Computed values

| Formula | Symmetry | System | Theory | Remark | Result | experimental value |
|---|---|---|---|---|---|---|
| Nb6AsP5 | Cm | titanium on the niobium site (site 4 of 6), 1 out of 18 | PET-OMat-S (machine-learned potential) | - | substitution energy E_sub -0.3 eV | - |
| ordered W0.5Mo0.5S2 | C2/m | two-dimensional (2D) nanosheet, 2-layer | SevenNet-l3i5+D3(BJ) (machine-learned potential) | - | energy of cleavage 0.6 J m-2 | - |
| orthorhombic SnS (010) | Pnma | d_slab = 4.0 Å | GGA-PBE | - | ionization potential 5.1 eV | SnS (Pnma): ionisation energy = 4.71 eV (single crystal, 300 K, XPS) |
| W3NbS5Se3 | Cm | neutral missing tungsten atom (next to 5 S and 1 Se), simulation box of 24 atoms | PBE+D3(BJ) | doubtful | density of states within about 0.4 eV of the Fermi energy 0.440 states/eV per atom | - |
| In2AlP3 | Cc | (010) surface, 3.5 Å film | r2SCAN+D3(BJ) | - | ionization potential 5.7 eV | - |
| Ni2LaAs2 (100) | P4/nmm | d_slab = 6.3 Å | GGA-PBEsol | - | calculated VBM–CBM gap 0.0 eV | - |
| ordered In0.5Ga0.5Se0.5Te0.5 | P3m1 | - | SevenNet-0+D3(BJ) (machine-learned potential) | - | cell volume per atom 30 Å^3/atom | - |
| C11b NbSi2 | I4/mmm | neutral missing niobium atom, simulation box of 27 atoms | DFT-LDA | - | density of states within about 0.4 eV of the Fermi energy 0.446 states/eV per atom | - |
| ZrHfScY3O10 | Cm | - | SevenNet-0 (machine-learned potential) | - | GH 48.40 GPa; VRH-averaged elastic modulus E 130.5 GPa; highest Γ-point phonon frequency of the simulation cell 697.7 cm^-1; energy of mixing ΔE_mix (reference states: Y4HfZrO10 and Sc4HfZrO10, both in space group Amm2) 13.07 meV atom⁻¹; Poisson's ratio νH in the Hill approximation 0.348; longitudinal acoustic velocity (polycrystalline average) 6.457 km/s | - |
| HgCd | R-3m | (11-20) surface, 10.6 Å film | GGA-PBE | - | work function Φ 4.0 eV | - |
| SbGaSe2Te | Cm | - | PBE+D3(BJ) | doubtful | density of states within about 0.2 eV of the Fermi energy 0.184 states/eV per atom | - |
| In (0001) | R-3m | d_slab = 9.8 Å | PET-MAD-S 1.6 (machine-learned potential) | - | surface energy σ 0.3 J m-2 | In (I4/mmm): mean surface energy = 0.674 J/m² (high temperature, near melting point) |
| VSe2 | P-3m1 | arsenic on the selenium site, 1-in-16 doping, with +1.5% equibiaxial strain parallel to (0001) | SevenNet-l3i5 (machine-learned potential) | doubtful: it includes the strain energy of another functional's geometry | substitution energy E_sub 0.9 eV | - |
| AlScIn2O6 | R3 | - | GGA-PBEsol | - | elastic stiffness c33 250.0 GPa; elastic stiffness c44 75.07 GPa; highest Γ-point phonon frequency of the simulation cell 631.0 cm^-1; Poisson's ratio νH in the Hill approximation 0.316; longitudinal acoustic velocity (polycrystalline average) 7.026 km/s; vt (polycrystal) 3.643 km/s | - |
| InGaS2 | R3m | Hg substituting for In, 1 in 7 | PBE+D3(BJ) | - | substitution energy E_sub 1.5 eV | - |
| SiS2-type BeBr2 | - | boron on the beryllium site, B doping level: 10% | PBE+D3(BJ) | - | total spin moment ms of the cell 0.999 μ_B; maximum spin magnetic moment on a single atom 0.325 μ_B | - |
| B2 CoHf (110) | - | d_slab = 11.0 Å | GGA-PBEsol | not the ground state | surface energy σ 1.9 J m-2 | - |
| TaWS2Se2 | P-6m2 | - | GGA-PBE | doubtful | density of states within about 0.4 eV of the Fermi energy 0.376 states/eV per atom | - |
| La4N2S3 (100) | Pnnm | d_slab = 13.6 Å | HSE03 | doubtful: the cells may differ in a second way, such as a distortion that only some of them made, so their differences needn't come from the stated change | EA 2.4 eV | - |
| SiHfO4 | P4/nbm | - | revPBE | doubtful: it includes the strain energy of another functional's geometry | formation energy per atom -2.8 eV/atom | SiHfO4 (hafnon (zircon structure), I41/amd): formation enthalpy = -2050.6 kJ/mol (298 K, drop solution calorimetry) |
| NbScPTe2 | R3m | - | DFT-LDA | - | calculated VBM–CBM gap 0.0 eV | - |
| Mo3TiGe8 | Pm | - | PBE+rVV10L | - | calculated VBM–CBM gap 0.0 eV | - |
| Ga5AlN3P3 | P3m1 | O substituting for N (next to 3 Al and 1 Ga), 1 in 9 | GGA-PBEsol | - | substitution energy E_sub -1.7 eV | - |
| MoTa3S8 | Cm | - | PBE+D3(BJ) | - | density of states within about 0.4 eV of the Fermi energy 0.502 states/eV per atom | - |
| ordered Li2CdSi0.5Ge0.5O4 | Pm | - | GGA-PBEsol | - | cell volume per atom 11 Å^3/atom | - |
| ordered ZnS0.5Se0.375Te0.125 | Pm | - | PET-OMAD-S (machine-learned potential) | - | cell volume per atom 21 Å^3/atom | - |
| M'-TaYO4 (010) | - | d_slab = 11.1 Å | GGA-PBE | - | surface energy σ 0.6 J m-2 | - |
| 1T-PtSSe | - | two-dimensional (2D) nanosheet, 1L | PET-OMAD-S (machine-learned potential) | doubtful: it includes the strain energy of another functional's geometry | formation energy per atom -0.4 eV/atom | - |
| AlCu2Co2 (110) | Imm2 | d_slab = 6.2 Å | GGA-PBEsol | - | net spin moment 0.6 μB per atom | - |
| tetragonal InLiO2 (100) | - | d_slab = 6.5 Å | r²SCAN | - | surface energy σ 0.9 J m-2 | - |
| InScGa2O6 | R3 | - | GGA-PBEsol | - | electron band mass 0.30 m0 | - |
| RhGe (001) | Pnma | d_slab = 13.0 Å | GGA-PBE | - | mean nearest-neighbour distance 2.473 Å; film thickness (nucleus to nucleus) 11.72 Å; shortest interatomic contact 2.452 Å | - |